Computed values

With DFT (r2SCAN), we obtain for VNi3Rh (Cm) a saturation magnetization of 0.33 T and a spin polarization at the Fermi level of -46 %.
With DFT (r2SCAN), we obtain for hexagonal TmAgSn (P-62m) a Sn 5p electron count per atom (filled states) of 3.3 and a centroid of the occupied Sn 5p PDOS (E_F = 0) of -2.73 eV.